HSE06 hybrid DFT gives a C–Cr defect pair (C$_{Si}$–Cr$_{i}$) in diamond cubic elemental silicon (most stable geometry for each charge state) (remark: the pair may not be bound) a trace of the relaxation volume tensor for q = +1, E$_{F}$ at the VBM of -14.6 Å³, a relaxation volume in charge state +1 with the Fermi level at the conduction band minimum of -17.4 Å³, a biaxial strain coefficient of the defect formation energy ((001) plane, tensile positive), lowest value over all orientations, charge state +1, Fermi energy at the valence-band edge of 96 meV/%, a maximum dE_f/dε over defect orientations for biaxial tensile strain in the (001) plane, q = +1, E$_{F}$ at the VBM of 144 meV/%, a lowest slope of formation energy vs. tensile strain among defect orientations, uniaxial stress along [110], charge +1, Fermi level at the valence band maximum of 45 meV/% and a maximum strain derivative of the defect formation energy over orientations, uniaxial tension along [110], charge state +1, Fermi level at the VBM of 82 meV/%.

r2SCAN meta-GGA gives an O atom (bonded to 2 In and 1 Ga; 2.92 Å from the defect) at an O vacancy holding one H (charge -1; as H on metal; the missing O was bonded to 3 In; nearest metals In at 1.7 Å, In at 1.9 Å, In at 2.4 Å, Ga at 3.4 Å and In at 3.4 Å) in In-Ga-O in the amorphous phase (In:Ga at. ratio 1:1) (remark: not checked against measurements; a learned potential made the glass; metals trap two of the electrons, and in HSE06 such forms are almost never as stable as charge +1; without the cell's charged background, about 0.2 eV higher per unit of positive charge; with the core hole its sign may differ) an O 1s binding energy shift in the initial-state approximation, relative to the O mean in the pristine film of -0.39 eV and an O 1s binding energy shift in the initial-state approximation, relative to the same atom without the defect of 0.09 eV.